First-principles data

## C24H18N6 [P-1, #2], at 0.5 GPa
r²SCAN+D3(BJ) results
lowest q = 0 optical phonon frequency ν_opt (minus sign if imaginary): 46.98 cm-1

## Au8Cr [I4/mmm, #139]
MACE-MPA-0 (machine-learned potential) results
lowest q = 0 optical phonon frequency ν_opt (minus sign if imaginary): 58.48 cm-1

## niobium disulfide, atomically thin sheet, +2% in-plane uniaxial strain perpendicular to the shortest lattice vector
WC results
lowest q = 0 optical phonon frequency ν_opt (minus sign if imaginary): 208.4 cm-1

## Zr2TiNb2N5 [R3m, #160]
MACE-MPA-0 (machine-learned potential) results
lowest q = 0 optical phonon frequency ν_opt (minus sign if imaginary): 75.87 cm-1

## Co2Hf2SiGe3 [Amm2, #38]
PET-OMat-S (machine-learned potential) results
lowest q = 0 optical phonon frequency ν_opt (minus sign if imaginary): 59.03 cm-1

## Fe2PtNi3 [P4/mmm]
PET-OMat-S (machine-learned potential) results
lowest q = 0 optical phonon frequency ν_opt (minus sign if imaginary): 81.00 cm-1

## Cu5AgNb2Ti2 [P4mm, #99]
PET-OMat-S (machine-learned potential) results
lowest q = 0 optical phonon frequency ν_opt (minus sign if imaginary): 47.12 cm-1

## Nb2W4C3N3 [P3m1]
PET-OMat-S (machine-learned potential) results
lowest q = 0 optical phonon frequency ν_opt (minus sign if imaginary): 65.80 cm-1

## Ni9Y2Mg [R3m, #160]
SevenNet-0 (machine-learned potential) results
lowest q = 0 optical phonon frequency ν_opt (minus sign if imaginary): 91.73 cm-1

## PdFeSe4 [P21/c, #14]
PET-OMat-S (machine-learned potential) results
lowest q = 0 optical phonon frequency ν_opt (minus sign if imaginary): 88.82 cm-1

## Cu2Mg2Ba3Sb4 [P-3m1, #164]
PBEsol results
lowest q = 0 optical phonon frequency ν_opt (minus sign if imaginary): 39.65 cm-1

## PtO2F [C2221, #20]
HSE06 results
remark: doubtful: it relaxed to a cell whose proportions differ from the given one's by over 8%
lowest q = 0 optical phonon frequency ν_opt (minus sign if imaginary): -363.1 cm-1

## Al2ScLaO6 [R32, #155]
PBEsol results
lowest q = 0 optical phonon frequency ν_opt (minus sign if imaginary): -203.3 cm-1
relative permittivity εr (electronic contribution, averaged over directions): 4.728
static refractive index n(0) averaged over directions: 2.175
ne − no: -0.044

## RhZr3 [Pm-3n, #223]
PET-OMat-S (machine-learned potential) results
lowest q = 0 optical phonon frequency ν_opt (minus sign if imaginary): 84.31 cm-1

## VNbN [P4/nmm, #129]
MACE-MPA-0 (machine-learned potential) results
lowest q = 0 optical phonon frequency ν_opt (minus sign if imaginary): 73.04 cm-1

## Hf7Ni6 [R-3m]
SevenNet-l3i5 (machine-learned potential) results
lowest q = 0 optical phonon frequency ν_opt (minus sign if imaginary): 19.50 cm-1

## LaRuPb [P4/nmm]
HSE06 results
lowest q = 0 optical phonon frequency ν_opt (minus sign if imaginary): 65.19 cm-1

## PdPtFe4 [F-43m, #216]
PBEsol results
lowest q = 0 optical phonon frequency ν_opt (minus sign if imaginary): 130.6 cm-1

## CoCuYP2 [I-4m2, #119]
PET-OMat-S (machine-learned potential) results
lowest q = 0 optical phonon frequency ν_opt (minus sign if imaginary): 125.2 cm-1

## LiTaSe3 [Pnma]
MACE-MPA-0+D3(BJ) (machine-learned potential) results
remark: doubtful: it relaxed to a cell whose proportions differ from the given one's by over 8%
lowest q = 0 optical phonon frequency ν_opt (minus sign if imaginary): -76.31 cm-1

## aluminum monoselenide, atomically thin sheet, in-plane εxx = εyy = +2%
PBEsol results
lowest q = 0 optical phonon frequency ν_opt (minus sign if imaginary): 58.22 cm-1

## RhCu7 [Fm-3m]
GFN1-xTB (tight binding) results
lowest q = 0 optical phonon frequency ν_opt (minus sign if imaginary): 69.61 cm-1

## Ge8Bi2AsP3 [Pm, #6]
MACE-MPA-0 (machine-learned potential) results
lowest q = 0 optical phonon frequency ν_opt (minus sign if imaginary): 22.56 cm-1

## SnSr3Ge5P6 [Cm, #8]
PET-OMat-S (machine-learned potential) results
lowest q = 0 optical phonon frequency ν_opt (minus sign if imaginary): 65.47 cm-1

## CoRu3TaTi3 [P4mm, #99]
LDA results
remark: doubtful
lowest q = 0 optical phonon frequency ν_opt (minus sign if imaginary): 68.18 cm-1

## In3Co2Y3 [P-62m, #189]
SevenNet-l3i5 (machine-learned potential) results
lowest q = 0 optical phonon frequency ν_opt (minus sign if imaginary): 74.91 cm-1

## Ga4Ag3PdBa2 [P-4m2, #115]
PBEsol results
lowest q = 0 optical phonon frequency ν_opt (minus sign if imaginary): 29.74 cm-1

## Y2AsTe [R-3m, #166]
PBEsol results
lowest q = 0 optical phonon frequency ν_opt (minus sign if imaginary): 123.3 cm-1

## SnFe5 [P4/mmm, #123]
HSE06 results
lowest q = 0 optical phonon frequency ν_opt (minus sign if imaginary): 96.79 cm-1

## Zr4CoSi4 [C2/m]
PET-OMat-S (machine-learned potential) results
lowest q = 0 optical phonon frequency ν_opt (minus sign if imaginary): 131.1 cm-1

## AgCo4 [R-3m, #166]
MACE-MPA-0 (machine-learned potential) results
lowest q = 0 optical phonon frequency ν_opt (minus sign if imaginary): 55.98 cm-1

## PtNiPd2Ge2 [P-4m2, #115]
MACE-MPA-0 (machine-learned potential) results
lowest q = 0 optical phonon frequency ν_opt (minus sign if imaginary): 72.56 cm-1